* Hf3ZrO8 (P-42m), In substituting for Zr, 1 in 4: r2SCAN+rVV10 (remark: doubtful: it includes the strain energy of another functional's geometry) ΔE_sub 8.3 eV
* Si5C (No. 119), substitutional boron on the carbon site (B_{C}), 1 in 5: PET-OMat-S (machine-learned potential) ΔE_sub -0.7 eV
* RhAl3 (P4/mmm), Au substituting for Rh, 1 in 8: SevenNet-0 (machine-learned potential) ΔE_sub 1.5 eV
* WSnS2Se2 (No. 156), substitutional vanadium on the tungsten site, 1 in 4: PBE+D3(BJ) ΔE_sub -0.5 eV
* hexagonal cesium cadmium bromide, substitutional antimony on the cadmium site (Sb_{Cd}), 1 in 6: SevenNet-l3i5 (machine-learned potential) ΔE_sub 1.0 eV
* ordered PbSn2S1.5Se1.5 (No. 6), substitutional chlorine on the selenium site (Cl_{Se}) (site 1 of 3), 1 in 6: PET-OMAD-S (machine-learned potential) ΔE_sub -0.4 eV
* AlVC2 (No. 156), substitutional titanium on the vanadium site (Ti_{V}) (5-fold site), under +2% of biaxial strain in the (0001) plane (on the ordered crystal's own axes), 1 in 8: SevenNet-0 (machine-learned potential) ΔE_sub -0.8 eV
* ordered SnS1.5Se0.5 (No. 156), substitutional antimony on the selenium site (Sb_{Se}), 1 in 4: r2SCAN+D3(BJ) (remark: doubtful: it includes the strain energy of another functional's geometry) ΔE_sub 1.9 eV
* ordered In0.5Ga0.5N (No. 115), substitutional lead on the indium site (Pb_{In}), under -0.5% of biaxial strain in the (001) plane (on the ordered crystal's own axes), 1 in 8: r2SCAN+rVV10 ΔE_sub 2.4 eV
* Fe7Co (No. 229), substitutional gold on the cobalt site (Au_{Co}), 1 in 4: DFT-PBE ΔE_sub 1.0 eV
* MoAl5 (No. 167), substitutional chromium on the molybdenum site (Cr_{Mo}), 1 in 8: DFT-PBE ΔE_sub 0.9 eV
* BaSeS (No. 9), substitutional bromine on the sulfur site (Br_{S}), 1 in 8: DFT-PBEsol (remark: doubtful: it includes the strain energy of another functional's geometry) ΔE_sub -0.7 eV
* NiTeSe (No. 156), substitutional iron on the nickel site (Fe_{Ni}), 1 in 9: MACE-MPA-0 (machine-learned potential) (remark: doubtful: it includes the strain energy of another functional's geometry) ΔE_sub 0.3 eV
* ordered Mg0.8Zn0.2O (No. 166), substitutional fluorine on the oxygen site (F_{O}) (site 3 of 3), 1 in 20: DFT-PBE ΔE_sub 1.1 eV
* NaAlSi (No. 129), substitutional tin on the aluminum site (Sn_{Al}), 1 in 8: PET-OMAD-S (machine-learned potential) ΔE_sub 0.9 eV
* ordered Mg0.75Zn0.25Te (No. 215), substitutional chlorine on the tellurium site (Cl_{Te}), 1 in 16: SCAN (remark: doubtful: it includes the strain energy of another functional's geometry) ΔE_sub 0.3 eV